Simulation summary

crystal; space group; case; theory; result; measured
Mg3Zn2O5; R-3m, No. 166; (0001) biaxial strain, ε = -0.8%; DFT (r2SCAN); "lattice constant a 2.970 Å; c lattice constant 36.69 Å; density ρ 5.043 g cm⁻³; mean nearest-neighbor separation 2.095 Å; shortest O–neighbor distance in the first coordination shell 2.084 Å; longest center-to-vertex distance in the O coordination polyhedron 2.132 Å"; -
lanthanum digermanide; I41/amd, No. 141; lattice fixed to that of LaSi2; DFT (r2SCAN); "minimum optical phonon frequency ω_min at the Γ point (imaginary modes negative) 65.12 1/cm; basal-plane resistivity due to electron-phonon scattering at room temperature 35.50 μΩ cm; 300 K lattice-scattering resistivity along c 36.31 μΩ cm; e-ph coupling constant 0.709; electronic mean free path at room temperature 4.610 nm"; unstrained LaGe2 (phase not stated): resistivity = 87 μΩ cm (298 K)
CsZn4BiAs2; P4/mmm, No. 123; -; optB88-vdW; DOS near EF (about ±0.2 eV) 0.135 states/eV per atom; -
Al2PAs; P-4m2, No. 115; ε_[001] = -1.2%, uniaxial; GFN1-xTB (tight binding); atomic volume 21.4 Å3/atom; -